First-principles data

We ran HSE06 on a W interstitial in GaN (total magnetic moment 1 μB for q = +3 and 2 μB for q = +2, metastable configuration at q = +3) (remark: the carrier changes its orbital on the way; from an extrapolated curve; such barriers missed their lab check, and real ones can be far lower) and found that its classical hole capture barrier at charge +2 from the configuration coordinate diagram is 0.17 eV. We ran HISS on Al on Si's site next to Au on Si's site in diamond cubic Si [Fd-3m] (net spin 1 μB at charge -1 and 0 μB at charge -2) (remark: from an extrapolated curve; such barriers missed their lab check, and real ones can be far lower) and found that its classical hole capture barrier at charge -2 from the configuration coordinate diagram is 1.90 eV. We ran r2SCAN on a H interstitial in 4H-SiC (μ_tot(q = +1) = 0 μB, μ_tot(q = 0) = 1 μB) (remark: a lower electronic state was found; one charge is never the lowest (negative U); one vibration describes it poorly; such barriers missed their lab check, and real ones can be far lower) and found that its classical hole capture barrier at charge 0 from the configuration coordinate diagram is 0.12 eV. We ran DD-r²SCAN on a vacancy of Ga next to a vacancy of O in InGaZnO4 [P2/m] (with its cations ordered, on the O site with 2 Ga + 2 Zn neighbours at a mean 2.03 Å, net spin 1 μB at charge +2 and 2 μB at charge +1, in a metastable form at charge +1) (remark: one charge is never the lowest (negative U); such barriers missed their lab check, and real ones can be far lower) and found that its classical hole capture barrier at charge +1 from the configuration coordinate diagram is 0.86 eV. When a Sb atom occupying an Al lattice site in α-Al₂O₃ [No. 167] (μ_tot(q = 0) = 0 μB, μ_tot(q = -1) = 1 μB) is calculated with DD-r²SCAN (remark: such barriers missed their lab check, and real ones can be far lower), the classical barrier for electron capture at charge state 0 (configuration-coordinate diagram) is 0.00 eV and the ΔEb for e⁻ capture (Marcus), initial charge state 0 is 0.01 eV. We ran HSE06 on an Os atom occupying a Si lattice site in alpha-quartz SiO₂ (μ_tot(q = -2) = 2 μB, μ_tot(q = -3) = 3 μB) (remark: a lower electronic state was found; an unsure charge correction; such barriers missed their lab check, and real ones can be far lower) and found that its classical barrier for electron capture at charge state -2 (configuration-coordinate diagram) is 0.15 eV and its ΔEb for e⁻ capture (Marcus), initial charge state -2 is 0.14 eV. We ran HSE06 on a P atom occupying an O lattice site in monoclinic HfO₂ [No. 14] (at the O site with 4 Hf neighbors (average distance 2.20 Å), spin moment 1 μB in the +4 charge state and 0 μB in the +3 charge state) (remark: it has rearranged away from the named sites; one charge is never the lowest (negative U); the host also self-traps holes; such barriers missed their lab check, and real ones can be far lower) and found that its classical hole capture barrier at charge +3 from the configuration coordinate diagram is 0.17 eV and its ΔEb for h⁺ capture (Marcus), initial charge state +3 is 0.15 eV. We ran HISS on a N atom occupying an O lattice site in beta-Ga₂O₃ (at the O site with 3 Ga neighbors (average distance 1.91 Å), spin moment 1 μB in the +4 charge state and 0 μB in the +3 charge state) (remark: it has rearranged away from the named sites; the same atoms are lower as another defect; one charge is never the lowest (negative U); the spin is unsure; such barriers missed their lab check, and real ones can be far lower) and found that its classical barrier for electron capture at charge state +4 (configuration-coordinate diagram) is 0.70 eV and its ΔEb for e⁻ capture (Marcus), initial charge state +4 is 0.44 eV. We ran r2SCAN on interstitial Si in β-Si₃N₄ (total magnetic moment 1 μB for q = +3 and 0 μB for q = +2, metastable configuration at q = +2) (remark: one charge would lose its carrier to a band; such barriers missed their lab check, and real ones can be far lower) and found that its classical hole capture barrier at charge +2 from the configuration coordinate diagram is 0.41 eV. We ran HSE06 on a vanadium atom occupying an In lattice site in cubic In₂O₃ (at the In site with 6 O neighbors (average distance 2.19 Å), spin moment 1 μB in the +1 charge state and 2 μB in the 0 charge state) (remark: the carrier changes its orbital on the way; such barriers missed their lab check, and real ones can be far lower) and found that its classical barrier for electron capture at charge state +1 (configuration-coordinate diagram) is 0.16 eV. When the vacancy–F complex (V_Ge–Fᵢ) in Ge (μ_tot(q = -1) = 2 μB, μ_tot(q = -2) = 1 μB) is calculated with DD-r²SCAN (remark: the spin is unsure; the carrier changes its orbital on the way; one vibration describes it poorly; from an extrapolated curve; such barriers missed their lab check, and real ones can be far lower), the classical barrier for electron capture at charge state -1 (configuration-coordinate diagram) is 0.00 eV. We ran DD-r²SCAN on an Os atom occupying a Zr lattice site in m-ZrO₂ (μ_tot(q = -1) = 1 μB, μ_tot(q = -2) = 0 μB) (remark: the carrier changes its orbital on the way; such barriers missed their lab check, and real ones can be far lower) and found that its classical barrier for electron capture at charge state -1 (configuration-coordinate diagram) is 0.01 eV and its ΔEb for e⁻ capture (Marcus), initial charge state -1 is 0.00 eV.